PBE+D3(BJ) gives CdSiS3 in P3m1, #156 a cell length a of 3.461 angstrom, a lattice constant c of 9.178 angstrom, a density of 4.129 g/cm³, an avg. NN distance rNN of 2.417 angstrom and a mean interlayer distance of 9.178 angstrom.

PBE+D3(BJ) gives an atomically thin sheet of As2Te3 an E_vac − E_VBM of 4.30 eV.

DFT-PBEsol predicts that P substituting for As (site 2 of 6) in In2GaAs3 in P3m1 (1 in 18) has a cell length a of 4.185 angstrom, a lattice constant c of 20.77 angstrom, an avg. dopant–NN distance (4 neighbors) of 2.539 angstrom and a relative change in volume per atom of -0.532 %.

DFT-PBE gives ordered Zr0.5Ti0.5Si2 in F222, #22 an enthalpy of formation of -0.53 eV per atom.

DFT (LDA) gives the (100) face of Ni-Cu compound Ni2Cu3 in C2/m, #12 (3.6 Å film) (remark: doubtful: it includes the strain energy of another functional's geometry) a surface energy of 2.85 J/m².

DFT-PBE predicts that the copper silver oxide Cu3AgO2 in R-3m, #166 (remark: doubtful) has a K0 of 71 GPa.

SevenNet-0 (machine-learned potential) gives the lanthanum yttrium aluminum oxide LaY2AlO6 in Cmc2_1, #36 an enthalpy of formation of -3.44 eV per atom.

DFT-PBEsol predicts that Zr substituting for V (next to 4 Cr and 4 V) in V3Cr in Fm-3m (1 in 24) has a DOS near EF (about ±0.4 eV) of 1.354 states/eV per atom.

DFT-PBEsol gives the sodium lanthanum cadmium phosphide NaLaCd4P4 in P2/m, #10 an enthalpy of formation of -0.49 eV per atom.

rVV10 predicts that neutral interstitial tungsten (W_i) in ordered W0.25Mo0.75SeTe in P3m1, #156 (36-atom cell) has a calculated HOMO-LUMO energy gap ΔEHL of 0.000 eV.

DFT-PBE predicts that the (100) face of gallium aluminum arsenide Ga2AlAs3 in Imm2, #44 (10.0 Å film) (remark: doubtful: it includes the strain energy of another functional's geometry) has a surface energy of 0.62 J/m².

DFT-PBE predicts that neutral carbon on the germanium site (C_Ge) in Sn2CGe in P-4m2, #115 (32-atom cell) has a DOS near EF (about ±0.4 eV) of 0.195 states/eV per atom.